Computed values

Within rev-vdW-DF2, Cu2ZrTe3 (space group C2/m) is found to have a formation energy per atom of -0.5 eV per atom. Within r²SCAN+rVV10, Cu3Sr4Si (space group No. 25) is found to have a D_calc of 4.26 g/cm³, a formation energy ΔEcp relative to the most competing phases of 59 meV/atom and a cohesive energy Ec of 3.27 eV per atom. Within r²SCAN, Ta2Te2S (space group No. 11) is found to have an average volume per atom of 23 A^3/atom. MnNiAg2O4 (space group No. 10) was studied in r²SCAN+U (remark: without scattering by spins), where its BTE-calculated LTC along the a axis at room temperature using r2SCAN+U equals 16.41 W/m-K, its lattice thermal conductivity along the b axis at room temperature (BTE, r2SCAN+U) equals 24.68 W/m-K, its c-axis lattice thermal conductivity at room temperature from the Boltzmann transport equation with r2SCAN+U equals 26.40 W/m-K, its maximum directional κL at room temperature from the r2SCAN+U phonon Boltzmann transport equation equals 27.31 W/m-K and its average lattice thermal conductivity of the isotopically pure crystal at room temperature (BTE, r2SCAN+U) equals 23.30 W/m-K.